First-principles data

formula & symmetry & theory & ΔEf [eV per atom] \\
\hline
Zn₃BeSi₄N₈ & #4 & HSE06 & -0.96 \\